Simulation summary

Calculations on LaCeO2 [P-6m2] (compare: mixture) with RPBE against the same mixture relaxed again yield an energy in RPBE above the mixture of its competing phases of 113 meV per atom.